crystal; space group; system; theory; result
TiMoSi; P-62m; (10-10) surface, 5.9 Å film; HSE12s; WF 4.14 eV
In₄N₃P; Pm, no. 6; neutral phosphorus interstitial, 32 atoms/cell; TASK; "total spin magnetic moment of the cell 1 μB; max. atomic spin moment ms 0.200 μB"